{"compound": "a-HfO2 with OH coverage of 6.7 nm⁻²", "system": "surface Hf atom (bonded to 5 O, and to O of the adsorbate; 2.9 Å below the adsorbate-free surface's top heavy atom) beside intact adsorbed Ti(OMe)4, surface concentration Γ = 0.84 nm⁻²", "method": "PBEsol ΔSCF on r2SCAN+rVV10 geometries", "remark": "its lab check passed, but had no case like this; one small patch, and a learned potential made the glass; its calibration, in a metal, may not carry over; a bond of the surface opens; less sure for a transition metal in a compound", "Hf 4f7/2 core-level binding energy (CLBE, from the surface's pre-adsorption vacuum level, aligned to one measured peak) [eV]": 20.45}